* GaAlP2 in I-42d: BLYP highest Γ-point phonon frequency of the simulation cell 414.4 cm^-1